Relaxed structures from a DFT study of Cd on Ge's site in Ge4Se3S (P-1)

They can include metastable forms and reference structures, such as a clean host or a free molecule. Learned potentials proposed many of the starting structures, and made any amorphous part.

A periodic cell (CdGe31S8Se24, charge -1, atomic moments summing to 0.5 μB), relaxed in r2SCAN+rVV10 with forces of up to 0.11 eV/Å left:
64
Lattice="-11.7588 0.0165 -0.0215 3.5389 -2.9523 -10.8487 -3.7098 -11.5476 0.0072" pbc="T T T"
Ge -11.736 -13.431 -9.591
Ge -6.986 -7.651 -9.585
Ge -5.851 -13.445 -9.528
Ge -9.346 -10.564 -9.474
Ge -3.449 -10.57 -9.491
Ge -1.084 -7.655 -9.521
Ge -4.553 -4.786 -9.507
Ge 1.34 -4.778 -9.467
Se -5.962 -10.91 -9.259
Se -9.479 -8.027 -9.251
Se -3.585 -8.037 -9.261
Se -1.182 -5.12 -9.251
Se -8.36 -13.801 -9.25
Se -2.467 -13.796 -9.208
Se -0.089 -10.935 -9.184
Se -7.07 -5.131 -9.249
S -8.847 -10.919 -7.106
S -3.017 -10.897 -7.105
Se -6.549 -8.001 -7.074
S -9.969 -5.122 -7.109
S -4.078 -5.139 -7.115
Se -7.581 -2.246 -7.094
Se -0.689 -7.986 -7.015
Se -1.751 -2.216 -7.024
Ge -6.47 -10.535 -6.765
Ge -4.034 -7.545 -6.77
Ge -8.767 -13.337 -6.747
Ge -2.904 -13.28 -6.681
Ge -0.668 -10.577 -6.657
Ge -9.932 -7.531 -6.743
Ge -7.576 -4.766 -6.737
Ge -1.693 -4.762 -6.745
Cd -12.787 -12.596 -4.437
Ge -6.833 -12.674 -4.169
Ge -10.186 -9.736 -4.164
Ge -4.366 -9.726 -4.163
Ge -7.935 -6.899 -4.156
Ge -2.069 -6.945 -4.169
Ge -11.319 -3.989 -4.182
Ge -5.482 -3.921 -4.17
Se -10.086 -12.221 -3.922
Se -11.327 -6.517 -3.874
Se -5.419 -6.467 -3.869
S -8.978 -3.695 -3.897
Se -4.287 -12.252 -3.833
S -7.819 -9.303 -3.812
S -1.995 -9.342 -3.805
S -3.095 -3.545 -3.827
Se -10.763 -9.362 -1.671
Se -4.878 -9.339 -1.669
Se -2.495 -6.423 -1.667
Se -11.873 -3.568 -1.687
Se -6.018 -3.549 -1.699
Se -3.534 -0.677 -1.664
Se -9.465 -0.629 -1.693
Se -8.37 -6.465 -1.649
Ge -8.557 -3.907 -1.562
Ge -2.631 -3.888 -1.453
Ge -13.289 -9.69 -1.428
Ge -7.392 -9.694 -1.44
Ge -10.864 -6.844 -1.369
Ge -4.98 -6.809 -1.364
Ge -6.065 -1.01 -1.446
Ge -0.154 -1.044 -1.322

A periodic cell (CdGe31S8Se24, charge -2), relaxed in r2SCAN+rVV10:
64
Lattice="-11.7588 0.0165 -0.0215 3.5389 -2.9523 -10.8487 -3.7098 -11.5476 0.0072" pbc="T T T"
Ge -11.771 -13.338 -9.584
Ge -6.996 -7.731 -9.559
Ge -5.825 -13.486 -9.517
Ge -1.059 -7.569 -9.491
Ge -4.531 -4.834 -9.521
Ge 1.334 -4.657 -9.468
Ge -9.417 -10.587 -9.437
Ge -3.377 -10.571 -9.4
Se -8.359 -13.845 -9.314
Se -5.905 -10.926 -9.276
Se -3.567 -8.022 -9.26
Se -7.05 -5.204 -9.292
Se -1.194 -5.01 -9.271
Se -9.491 -8.046 -9.231
Se -2.486 -13.71 -9.131
Se -0.092 -10.919 -8.973
S -8.8 -10.993 -7.095
Se -6.523 -8.041 -7.063
S -4.108 -5.164 -7.12
S -9.946 -5.069 -7.122
Se -7.514 -2.298 -7.128
S -3.119 -10.83 -6.957
Se -0.689 -7.755 -7.026
Se -1.876 -2.186 -7.028
Ge -6.435 -10.597 -6.794
Ge -4.018 -7.569 -6.781
Ge -7.538 -4.789 -6.809
Ge -1.728 -4.73 -6.764
Ge -4.967 -1.872 -6.817
Ge -9.974 -7.459 -6.735
Ge -2.954 -13.163 -6.474
Ge -0.885 -10.514 -6.149
Cd -12.683 -12.718 -4.507
Ge -4.398 -9.753 -4.209
Ge -2.049 -6.934 -4.236
Ge -11.29 -4.004 -4.184
Ge -3.173 -1.127 -4.152
Ge -10.15 -9.783 -4.138
Ge -7.946 -6.922 -4.116
Ge -5.494 -3.931 -4.134
Se -10.014 -12.259 -3.858
Se -4.321 -12.278 -3.864
S -1.984 -9.354 -3.905
Se -11.304 -6.534 -3.871
S -8.946 -3.754 -3.876
S -7.799 -9.331 -3.763
Se -5.437 -6.48 -3.824
S -3.11 -3.542 -3.811
Se -10.769 -9.375 -1.665
Se -4.83 -9.354 -1.682
Se -2.479 -6.457 -1.69
Se -11.857 -3.572 -1.697
Se -6.013 -3.568 -1.66
Se -9.44 -0.655 -1.721
Se -8.376 -6.472 -1.616
Se -3.496 -0.683 -1.622
Ge -8.555 -3.911 -1.528
Ge -13.28 -9.752 -1.421
Ge -7.341 -9.71 -1.375
Ge -2.615 -3.919 -1.444
Ge -6.035 -1.025 -1.379
Ge -10.875 -6.854 -1.347
Ge -4.95 -6.836 -1.322
Ge -0.12 -1.041 -1.329

A periodic cell (CdGe31S8Se24), relaxed in r2SCAN+rVV10:
64
Lattice="-11.7588 0.0165 -0.0215 3.5389 -2.9523 -10.8487 -3.7098 -11.5476 0.0072" pbc="T T T"
Ge -6.973 -7.65 -9.565
Ge -11.741 -13.438 -9.534
Ge -5.865 -13.426 -9.541
Ge -3.484 -10.529 -9.513
Ge -1.097 -7.684 -9.519
Ge -4.504 -4.788 -9.459
Ge -9.33 -10.562 -9.45
Ge 1.374 -4.832 -9.428
Se -8.356 -13.797 -9.223
Se -2.475 -13.832 -9.189
Se -5.988 -10.904 -9.243
Se -9.475 -8.029 -9.24
Se -3.604 -8.005 -9.242
Se -1.144 -5.162 -9.205
Se -7.029 -5.129 -9.236
Se -0.089 -10.931 -9.143
S -8.869 -10.91 -7.083
S -3.07 -10.897 -7.13
S -9.947 -5.165 -7.078
S -4.064 -5.134 -7.076
Se -6.54 -7.977 -7.049
Se -0.672 -8.038 -6.988
Se -7.568 -2.243 -7.035
Se -1.695 -2.212 -7.009
Ge -8.767 -13.32 -6.722
Ge -2.931 -13.292 -6.743
Ge -6.487 -10.516 -6.741
Ge -0.712 -10.548 -6.706
Ge -9.885 -7.582 -6.727
Ge -4.023 -7.551 -6.727
Ge -7.554 -4.789 -6.729
Ge -1.676 -4.769 -6.711
Cd -8.884 -1.208 -4.314
Ge -3.071 -1.129 -4.166
Ge -10.19 -9.702 -4.15
Ge -4.366 -9.718 -4.085
Ge -7.927 -6.902 -4.144
Ge -2.074 -6.938 -4.113
Ge 0.42 -4.028 -4.145
Ge -5.442 -3.92 -4.143
Se -10.015 -12.203 -3.934
Se -5.412 -6.471 -3.859
S -8.978 -3.746 -3.909
Se -4.248 -12.254 -3.8
S -7.824 -9.307 -3.803
Se -11.322 -6.532 -3.841
S -3.058 -3.548 -3.803
S -1.994 -9.335 -3.741
Se -10.76 -9.367 -1.656
Se -11.849 -3.57 -1.669
Se -6.001 -3.549 -1.675
Se -3.52 -0.671 -1.659
Se -9.452 -0.634 -1.703
Se -4.899 -9.316 -1.614
Se -8.359 -6.455 -1.64
Se -2.5 -6.424 -1.624
Ge -8.543 -3.906 -1.529
Ge -13.276 -9.699 -1.382
Ge -7.41 -9.684 -1.429
Ge -5 -6.781 -1.355
Ge -2.613 -3.887 -1.428
Ge -6.041 -1.01 -1.431
Ge -10.857 -6.845 -1.336
Ge -0.14 -1.058 -1.298

A periodic cell (CdGe71S18Se54, charge -1, atomic moments summing to 0.6 μB), relaxed in r2SCAN+rVV10:
144
Lattice="7.2487 8.5952 -10.8559 7.1351 8.7137 10.8612 10.3895 -8.62 10.8881" pbc="T T T"
S 5.538 6.367 -7.067
Se 7.919 9.253 -7.057
Ge 7.932 6.713 -6.724
Ge 7.543 4.617 -4.095
Ge 13.436 4.615 -4.103
Ge 10.025 7.597 -4.124
S 6.544 7.795 -3.875
Se 9.14 10.846 -3.914
Se 4.194 4.983 -3.847
Se 10.07 5.039 -3.849
S 12.412 7.976 -3.801
Se 9.48 7.957 -1.665
Se 4.711 2.145 -1.641
Se 10.586 2.17 -1.628
Se 7.127 5.05 -1.608
Se 12.99 5.075 -1.617
Se 11.94 10.843 -1.616
Ge 6.933 7.619 -1.531
Ge 2.183 1.836 -1.432
Ge 8.056 1.835 -1.422
Ge 13.935 1.824 -1.401
Ge 10.481 4.705 -1.354
Ge 12.844 7.618 -1.437
Ge 9.395 10.505 -1.436
Ge 11.798 13.38 -1.421
Ge 4.625 4.682 -1.344
Ge 17.847 1.028 1.344
Ge 6.093 1.034 1.351
Ge 11.956 1.034 1.403
Ge 8.501 3.904 1.434
Ge 14.364 3.911 1.428
Ge 10.856 6.821 1.354
Ge 16.747 6.799 1.402
Ge 13.303 9.67 1.439
Ge 15.674 12.563 1.353
Se 3.586 0.67 1.622
Se 9.445 0.669 1.642
Se 5.979 3.57 1.647
Se 8.35 6.446 1.611
Se 14.231 6.448 1.635
Se 10.771 9.356 1.638
Se 13.165 12.209 1.626
Se 15.579 15.092 1.641
Se 15.357 0.673 1.715
Se 17.719 3.54 1.739
Se 11.841 3.575 1.657
Se 16.653 9.338 1.658
S 4.154 -2.229 3.799
S 10.031 -2.233 3.82
Se 6.494 0.7 3.848
S 3.069 3.544 3.783
S 8.95 3.543 3.804
S 14.777 3.574 3.805
Se 5.387 6.485 3.836
S 7.853 9.323 3.773
S 13.746 9.309 3.81
Se 10.189 12.256 3.835
Se 12.343 0.72 3.899
Se 11.268 6.483 3.852
Se 17.127 6.484 3.903
Se 16.075 12.241 3.855
Ge 6.536 -1.846 4.144
Ge 3.167 1.11 4.12
Ge 9.023 1.117 4.135
Ge 5.443 3.931 4.127
Ge 11.327 3.931 4.144
Ge 7.915 6.899 4.101
Ge 13.798 6.888 4.13
Ge 10.234 9.701 4.118
Ge 16.133 9.68 4.146
Ge 12.718 12.659 4.115
Ge 12.412 -1.829 4.166
Ge 14.915 1.19 4.239
Ge 19.654 6.876 4.159
Ge 17.124 3.884 4.257
Cd 16.842 1.808 6.468
Ge 14.593 -1.087 6.742
Ge 8.675 -1.015 6.748
Ge 5.104 1.815 6.749
Ge 10.999 1.789 6.742
Ge 19.404 4.721 6.748
Ge 7.604 4.751 6.731
Ge 9.912 7.561 6.745
Ge 12.387 10.513 6.735
Ge 12.065 -3.999 6.775
Ge 13.465 4.747 6.751
Ge 15.778 7.559 6.756
Ge 18.255 10.517 6.754
Se 8.71 -3.574 7.032
Se 7.652 2.207 7.013
Se 12.434 7.961 7.026
Se 18.307 7.968 7.038
S 11.054 -0.64 7.081
Se 13.515 2.196 7.054
S 9.984 5.139 7.075
S 15.838 5.145 7.098
S 21.777 5.148 7.098
S 14.76 10.892 7.071
S 20.64 10.906 7.09
Se 9.215 -6.44 9.237
Se 8.126 -0.665 9.226
Se 14.032 -0.684 9.228
Se 10.553 2.24 9.241
Se 16.411 2.258 9.196
Se 7.075 5.116 9.216
Se 12.944 5.092 9.237
Se 18.823 5.086 9.231
Se 9.474 8.013 9.238
Se 11.628 -3.538 9.265
Se 15.346 8.009 9.254
Se 21.225 8.004 9.271
Ge 11.508 -0.99 9.448
Ge 10.415 4.771 9.445
Ge 9.123 -3.903 9.533
Ge 8.044 1.876 9.505
Ge 16.29 4.74 9.479
Ge 6.969 7.649 9.506
Ge 12.849 7.629 9.527
Ge 18.716 7.614 9.533
Ge 13.965 1.863 9.559
Ge 15.355 -1.801 12.223
Ge 14.297 3.974 12.23
Ge 20.168 3.989 12.225
Ge 12.985 -4.711 12.316
Ge 11.933 1.067 12.309
Ge 17.8 1.07 12.279
Ge 10.855 6.844 12.293
Ge 16.728 6.841 12.31
Ge 22.614 6.856 12.326
Se 12.847 -2.17 12.518
Se 15.275 0.738 12.522
Se 11.789 3.609 12.501
Se 17.661 3.608 12.508
Se 14.2 6.509 12.521
Se 20.083 6.527 12.542
S 12.369 0.71 14.681
Se 14.707 3.637 14.729
Ge 14.752 1.084 15.006
Ge 11.346 4.059 14.995
Ge 17.231 4.057 14.999
Ge 14.424 -1.037 17.635
Ge 16.885 1.918 17.614
Se 16.945 -0.631 17.894
S 19.265 2.292 17.946

A periodic cell (CdGe71S18Se54, charge -2), relaxed in r2SCAN+rVV10:
144
Lattice="7.2487 8.5952 -10.8559 7.1351 8.7137 10.8612 10.3895 -8.62 10.8881" pbc="T T T"
Se 7.961 9.225 -7.069
S 5.553 6.366 -7.045
Ge 7.969 6.702 -6.762
Ge 7.532 4.635 -4.093
Ge 13.436 4.617 -4.088
Ge 10.006 7.617 -4.112
Ge 12.336 10.43 -4.1
Se 9.184 10.841 -3.885
Se 4.19 4.979 -3.833
Se 10.068 5.054 -3.849
S 6.575 7.77 -3.849
S 12.398 7.992 -3.795
Se 4.702 2.144 -1.626
Se 10.574 2.177 -1.622
Se 7.141 5.02 -1.589
Se 12.99 5.083 -1.607
Se 9.482 7.958 -1.638
Se 11.975 10.847 -1.591
Ge 6.94 7.599 -1.515
Ge 2.175 1.845 -1.412
Ge 8.045 1.828 -1.43
Ge 13.937 1.834 -1.362
Ge 10.475 4.713 -1.351
Ge 12.836 7.634 -1.431
Ge 9.422 10.509 -1.407
Ge 11.81 13.388 -1.399
Ge 4.631 4.674 -1.324
Ge 15.685 12.568 1.347
Ge 6.098 1.031 1.353
Ge 11.921 1.019 1.417
Ge 17.781 1.064 1.357
Ge 10.866 6.824 1.369
Ge 16.762 6.841 1.41
Ge 13.316 9.673 1.446
Ge 8.521 3.894 1.453
Ge 14.406 3.883 1.509
Se 3.579 0.69 1.587
Se 9.377 0.682 1.582
Se 5.999 3.566 1.642
Se 8.354 6.447 1.634
Se 14.242 6.441 1.639
Se 10.782 9.36 1.643
Se 16.641 9.398 1.604
Se 13.168 12.212 1.637
Se 15.568 15.108 1.602
Se 11.867 3.572 1.651
Se 17.688 3.547 1.842
Se 15.328 0.722 1.854
S 4.126 -2.204 3.785
S 9.965 -2.236 3.808
Se 6.468 0.7 3.849
S 3.086 3.534 3.807
S 8.967 3.523 3.816
S 7.855 9.335 3.777
S 13.769 9.306 3.812
Se 16.076 12.25 3.842
Se 12.152 0.726 3.9
S 14.734 3.637 3.928
Se 5.388 6.482 3.854
Se 11.277 6.481 3.866
Se 17.103 6.645 3.896
Se 10.193 12.269 3.857
Ge 6.511 -1.829 4.124
Ge 3.199 1.082 4.088
Ge 9.06 1.078 4.096
Ge 5.455 3.919 4.128
Ge 11.341 3.916 4.133
Ge 7.912 6.91 4.115
Ge 13.815 6.891 4.122
Ge 10.238 9.715 4.122
Ge 16.173 9.654 4.109
Ge 12.732 12.672 4.124
Ge 12.333 -1.771 4.181
Ge 19.599 6.951 4.179
Ge 14.892 1.317 4.531
Ge 17.043 3.885 4.466
Cd 16.896 1.806 6.437
Ge 14.624 -1.096 6.749
Ge 10.992 1.776 6.712
Ge 7.599 4.765 6.739
Ge 13.474 4.753 6.714
Ge 9.912 7.57 6.743
Ge 15.803 7.558 6.719
Ge 12.381 10.524 6.742
Ge 12.061 -3.992 6.781
Ge 8.659 -1.014 6.752
Ge 19.429 4.716 6.754
Ge 18.259 10.535 6.762
Se 7.65 2.223 7.008
Se 13.517 2.193 7.006
S 15.865 5.139 7.049
Se 12.431 7.969 7.026
Se 18.325 7.985 7.043
Se 8.712 -3.567 7.053
S 11.044 -0.646 7.086
S 9.984 5.152 7.073
S 21.796 5.163 7.113
S 14.756 10.902 7.067
S 20.643 10.911 7.115
Se 14.038 -0.684 9.241
Se 8.117 -0.647 9.23
Se 10.573 2.237 9.22
Se 16.444 2.233 9.198
Se 7.079 5.129 9.231
Se 12.959 5.084 9.215
Se 18.829 5.086 9.246
Se 9.472 8.022 9.238
Se 15.36 7.997 9.222
Se 9.214 -6.433 9.271
Se 11.634 -3.538 9.282
Se 21.236 8.011 9.294
Ge 10.432 4.767 9.441
Ge 11.514 -0.986 9.46
Ge 8.053 1.895 9.502
Ge 13.998 1.854 9.541
Ge 16.3 4.719 9.452
Ge 12.864 7.618 9.526
Ge 6.966 7.661 9.524
Ge 9.125 -3.897 9.566
Ge 18.723 7.612 9.553
Ge 15.343 -1.807 12.243
Ge 14.299 3.98 12.22
Ge 20.179 4.024 12.249
Ge 11.924 1.101 12.289
Ge 17.805 1.078 12.279
Ge 10.84 6.864 12.266
Ge 16.699 6.85 12.287
Ge 12.926 -4.705 12.356
Ge 22.595 6.939 12.364
Se 12.831 -2.15 12.547
Se 15.278 0.737 12.514
Se 11.788 3.641 12.484
Se 17.664 3.625 12.509
Se 14.179 6.509 12.491
Se 20.067 6.553 12.561
S 12.369 0.777 14.671
Se 14.698 3.643 14.728
Ge 14.754 1.098 15
Ge 11.326 4.088 14.98
Ge 17.217 4.067 14.996
Ge 14.429 -1.024 17.647
Ge 16.87 1.936 17.636
Se 16.949 -0.612 17.902
S 19.252 2.301 17.958

A periodic cell (CdGe31S8Se24), relaxed in r2SCAN+rVV10:
64
Lattice="-11.7588 0.0165 -0.0215 3.5389 -2.9523 -10.8487 -3.7098 -11.5476 0.0072" pbc="T T T"
Ge -6.972 -7.655 -9.569
Ge -11.744 -13.43 -9.546
Ge -5.857 -13.423 -9.54
Ge -3.5 -10.516 -9.527
Ge -1.099 -7.687 -9.511
Ge -4.492 -4.791 -9.454
Ge -9.336 -10.568 -9.443
Ge 1.38 -4.832 -9.422
Se -8.348 -13.8 -9.228
Se -2.47 -13.832 -9.173
Se -5.999 -10.902 -9.241
Se -9.476 -8.034 -9.238
Se -3.61 -7.995 -9.237
Se -1.137 -5.165 -9.194
Se -7.02 -5.132 -9.25
Se -0.095 -10.931 -9.127
S -8.871 -10.913 -7.078
S -3.09 -10.883 -7.134
S -9.935 -5.171 -7.074
S -4.058 -5.129 -7.071
Se -6.544 -7.975 -7.05
Se -0.673 -8.043 -6.975
Se -7.553 -2.26 -7.047
Se -1.691 -2.207 -7.001
Ge -8.757 -13.327 -6.722
Ge -2.939 -13.267 -6.734
Ge -6.49 -10.513 -6.735
Ge -0.741 -10.547 -6.696
Ge -9.879 -7.59 -6.725
Ge -4.027 -7.546 -6.719
Ge -7.54 -4.807 -6.738
Ge -1.669 -4.766 -6.703
Cd -8.87 -1.223 -4.444
Ge -11.328 -4.018 -4.17
Ge -6.803 -12.661 -4.136
Ge -10.18 -9.713 -4.148
Ge -4.375 -9.709 -4.072
Ge -7.933 -6.901 -4.131
Ge -2.078 -6.925 -4.107
Ge -5.453 -3.914 -4.129
Se -10.006 -12.214 -3.927
Se -5.419 -6.469 -3.85
S -8.967 -3.757 -3.91
Se -4.273 -12.246 -3.804
S -7.817 -9.308 -3.793
Se -11.324 -6.537 -3.839
S -3.07 -3.538 -3.795
S -2.001 -9.317 -3.743
Se -9.439 -0.651 -1.799
Se -10.752 -9.374 -1.656
Se -11.844 -3.571 -1.677
Se -6.002 -3.548 -1.662
Se -4.898 -9.31 -1.598
Se -8.362 -6.455 -1.629
Se -2.502 -6.42 -1.618
Se -3.526 -0.668 -1.637
Ge -8.547 -3.896 -1.532
Ge -13.265 -9.731 -1.397
Ge -7.41 -9.683 -1.416
Ge -2.609 -3.883 -1.427
Ge -6.055 -1.007 -1.425
Ge -10.859 -6.851 -1.334
Ge -5 -6.775 -1.348
Ge -0.114 -1.059 -1.317

A periodic cell (CdGe71S18Se54), relaxed in r2SCAN+rVV10:
144
Lattice="7.2487 8.5952 -10.8559 7.1351 8.7137 10.8612 10.3895 -8.62 10.8881" pbc="T T T"
S 5.522 6.36 -7.08
Se 7.917 9.252 -7.034
Ge 7.911 6.701 -6.726
Ge 7.542 4.605 -4.109
Ge 10.033 7.592 -4.137
Se 4.179 4.981 -3.86
Se 10.068 5.036 -3.86
S 6.519 7.762 -3.91
Se 9.158 10.87 -3.94
S 12.418 7.971 -3.809
Se 9.469 7.962 -1.683
Se 4.705 2.149 -1.648
Se 10.584 2.169 -1.639
Se 7.111 5.058 -1.622
Se 12.986 5.075 -1.627
Se 11.933 10.847 -1.64
Ge 6.925 7.618 -1.541
Ge 2.18 1.836 -1.439
Ge 8.057 1.832 -1.427
Ge 13.924 1.834 -1.421
Ge 4.61 4.686 -1.357
Ge 10.476 4.705 -1.363
Ge 12.846 7.619 -1.443
Ge 9.394 10.507 -1.443
Ge 11.79 13.383 -1.435
Ge 6.085 1.044 1.341
Ge 10.845 6.826 1.339
Ge 15.663 12.564 1.343
Ge 17.831 1.024 1.374
Ge 11.968 1.051 1.369
Ge 8.487 3.912 1.415
Ge 14.321 3.944 1.358
Ge 16.73 6.782 1.373
Ge 13.291 9.675 1.421
Se 3.59 0.666 1.618
Se 5.965 3.577 1.637
Se 11.813 3.585 1.638
Se 8.341 6.453 1.602
Se 14.212 6.471 1.617
Se 10.76 9.359 1.625
Se 13.152 12.215 1.616
Se 15.578 15.094 1.645
Se 9.477 0.663 1.655
Se 15.332 0.669 1.709
Se 17.713 3.549 1.737
Se 16.659 9.312 1.671
S 14.723 3.604 3.742
S 4.157 -2.236 3.797
S 10.046 -2.234 3.821
Se 6.495 0.71 3.844
S 3.07 3.547 3.773
S 8.928 3.554 3.789
Se 5.382 6.497 3.821
Se 11.256 6.489 3.842
S 7.843 9.328 3.769
S 13.724 9.324 3.798
Se 16.07 12.234 3.844
Se 10.177 12.254 3.821
Se 12.4 0.713 3.899
Se 17.133 6.439 3.899
Ge 6.537 -1.845 4.141
Ge 3.178 1.121 4.115
Ge 9.007 1.134 4.138
Ge 5.446 3.944 4.118
Ge 11.307 3.94 4.133
Ge 7.909 6.904 4.095
Ge 13.78 6.901 4.121
Ge 10.225 9.701 4.11
Ge 16.107 9.692 4.148
Ge 12.704 12.65 4.107
Ge 12.433 -1.874 4.158
Ge 14.867 1.215 4.153
Ge 17.075 3.924 4.176
Cd 16.96 1.694 6.461
Ge 6.182 -3.977 6.74
Ge 14.551 -1.098 6.729
Ge 8.674 -1.019 6.737
Ge 5.126 1.809 6.725
Ge 11 1.787 6.733
Ge 7.601 4.754 6.725
Ge 19.398 4.757 6.742
Ge 9.91 7.56 6.742
Ge 12.383 10.512 6.729
Ge 18.255 10.517 6.743
Ge 12.052 -4.008 6.77
Ge 13.442 4.768 6.769
Ge 15.767 7.577 6.763
Se 8.706 -3.577 7.014
Se 7.659 2.207 7.01
Se 12.431 7.963 7.022
Se 18.302 7.97 7.029
S 11.055 -0.643 7.068
Se 13.509 2.216 7.059
S 9.98 5.137 7.068
S 15.817 5.162 7.099
S 21.766 5.16 7.084
S 14.759 10.886 7.067
S 20.641 10.908 7.073
Se 16.4 2.261 9.095
Se 8.13 -0.666 9.216
Se 14.026 -0.686 9.213
Se 10.557 2.235 9.227
Se 7.065 5.118 9.21
Se 12.932 5.101 9.25
Se 18.82 5.092 9.221
Se 9.47 8.013 9.234
Se 9.207 -6.438 9.254
Se 11.617 -3.539 9.257
Se 15.343 8.006 9.26
Se 21.222 8.012 9.265
Ge 11.5 -0.991 9.434
Ge 10.406 4.768 9.439
Ge 9.111 -3.897 9.51
Ge 8.049 1.871 9.501
Ge 13.963 1.859 9.546
Ge 16.288 4.743 9.461
Ge 12.839 7.638 9.526
Ge 18.715 7.622 9.523
Ge 6.964 7.65 9.497
Ge 15.359 -1.795 12.207
Ge 14.293 3.976 12.22
Ge 20.156 3.975 12.209
Ge 12.994 -4.705 12.31
Ge 11.938 1.055 12.308
Ge 17.801 1.064 12.279
Ge 10.856 6.839 12.294
Ge 16.738 6.835 12.311
Ge 22.6 6.832 12.316
Se 12.851 -2.17 12.506
Se 15.274 0.742 12.505
Se 11.786 3.596 12.492
Se 17.652 3.603 12.49
Se 14.208 6.516 12.52
Se 20.077 6.515 12.527
S 12.371 0.693 14.68
Se 14.701 3.642 14.717
Ge 12.441 -1.735 15.007
Ge 14.755 1.088 14.994
Ge 17.227 4.049 14.988
Ge 11.348 4.051 14.985
Ge 14.422 -1.024 17.629
Ge 16.879 1.917 17.622
Se 16.943 -0.63 17.888
S 19.259 2.286 17.942

A periodic cell (CdGe31S8Se24, charge -2), relaxed in r2SCAN+rVV10 with forces of up to 0.13 eV/Å left:
64
Lattice="-11.7588 0.0165 -0.0215 3.5389 -2.9523 -10.8487 -3.7098 -11.5476 0.0072" pbc="T T T"
Ge -11.799 -13.296 -9.609
Ge -6.999 -7.7 -9.575
Ge -5.85 -13.449 -9.528
Ge -9.437 -10.556 -9.466
Ge -1.057 -7.549 -9.49
Ge -4.556 -4.781 -9.548
Ge 1.323 -4.631 -9.482
Ge -3.388 -10.541 -9.394
Se -8.382 -13.799 -9.308
Se -5.919 -10.894 -9.273
Se -9.495 -8.012 -9.252
Se -3.567 -7.989 -9.264
Se -7.063 -5.174 -9.303
Se -1.201 -4.989 -9.276
Se -2.508 -13.683 -9.143
Se -0.11 -10.881 -9.008
S -8.829 -10.952 -7.109
Se -6.535 -8.001 -7.073
S -4.112 -5.136 -7.138
S -9.943 -5.045 -7.129
Se -7.54 -2.253 -7.139
S -3.146 -10.808 -6.953
Se -0.688 -7.73 -7.027
Se -1.896 -2.159 -7.037
Ge -8.709 -13.375 -6.8
Ge -6.468 -10.555 -6.792
Ge -4.028 -7.534 -6.789
Ge -9.969 -7.436 -6.757
Ge -7.541 -4.747 -6.819
Ge -1.738 -4.707 -6.772
Ge -2.992 -13.145 -6.489
Ge -0.93 -10.478 -6.094
Cd -12.674 -12.734 -4.559
Ge -2.037 -6.918 -4.262
Ge -4.419 -9.728 -4.211
Ge -11.285 -3.996 -4.192
Ge -6.895 -12.649 -4.143
Ge -10.166 -9.763 -4.139
Ge -7.935 -6.901 -4.13
Ge -5.488 -3.919 -4.144
Se -4.334 -12.252 -3.87
Se -10.021 -12.236 -3.861
S -1.995 -9.341 -3.917
Se -11.296 -6.52 -3.873
S -8.941 -3.74 -3.884
S -7.809 -9.315 -3.77
Se -5.427 -6.464 -3.818
S -3.109 -3.518 -3.813
Se -10.772 -9.356 -1.664
Se -4.837 -9.335 -1.683
Se -2.467 -6.434 -1.708
Se -11.851 -3.544 -1.71
Se -6.008 -3.549 -1.668
Se -9.455 -0.64 -1.738
Se -8.371 -6.462 -1.624
Se -3.512 -0.664 -1.621
Ge -8.546 -3.901 -1.534
Ge -13.284 -9.746 -1.411
Ge -7.35 -9.688 -1.38
Ge -2.604 -3.9 -1.447
Ge -6.052 -1.009 -1.384
Ge -10.872 -6.833 -1.345
Ge -4.929 -6.816 -1.305
Ge -0.129 -1.014 -1.333
